Co₂PdNi (R3̄m, No. 166), (0001) biaxial strain, ε = -3% by MACE-MPA-0 (machine-learned potential) => strain energy 30.36 meV/atom, ⟨σ∥⟩ (tension positive) -14.12 GPa
SnGe₃ (P6₃mc, No. 186) by r²SCAN => lowest ω_opt(Γ) (< 0 if imaginary) 41.50 cm^-1
Li₂SrGeS₄ (I4̄2m, No. 121), +1.6% biaxial strain parallel to (001), zero out-of-plane strain by LDA => εs 9.9
HgZn₂S₃ (P6₃mc, No. 186) by GGA-PBE => directional harmonic mean hole mass ⟨1/mh*⟩⁻¹ 0.305 m_0